DFT results

At the DFT-HSE06 level, C5H6N3NaO7(100) surface [P21/m] (terminated by 2 H, with H2O4 beneath, from the bulk band edges) shows an E_vac − E_VBM of 6.77 eV.
At the DFT-HSE06 level, ordered Hg0.5Cd0.5Se0.5S0.5(01-18) surface [R3m] (terminated by CdS (out of HgCdSeS), with HgCdSeS beneath, from the bulk band edges) shows an E_vac − E_VBM of 6.09 eV.
At the r2SCAN+rVV10 level, alpha-NaFeO2-type KBiSe2(10-11) surface (terminated by half a plane of K, with Se beneath, from the bulk band edges) shows an E_vac − E_VBM of 4.45 eV.
According to DFT-HSE06, a (11-1)-oriented surface of Ca3La2Si4 (calcium lanthanum silicide) [P21/c] (terminated by half a plane of Ca, with La beneath, from the bulk band edges) has an E_vac − E_VBM of 2.27 eV.
According to DFT-r2SCAN, ordered Cu2Cd0.5Zn0.5SnS4(102) surface [P-42m] (terminated by half a plane of S, with Cu2ZnSnS2 beneath, from the bulk band edges) has an E_vac − E_VBM of 5.44 eV.
At the DFT-r2SCAN level, the (100) surface of BaSrCu2O4 [Amm2] (ending in BaCuO2 over SrCuO2, from the bulk band edges) shows an E_vac − E_VBM of 3.40 eV.
At the DFT-HSE06 level, vacancy-ordered double perovskite rubidium hexabromopalladate(110) surface (terminated by 2 Br, with Rb2PdBr2 beneath, from the bulk band edges) shows an E_vac − E_VBM of 7.27 eV.
At the r2SCAN+rVV10 level, ordered Sb2Se2.625S0.375(001) surface [P-1] (terminated by 4 Se, with 4 Sb beneath, from the bulk band edges) shows an E_vac − E_VBM of 5.32 eV.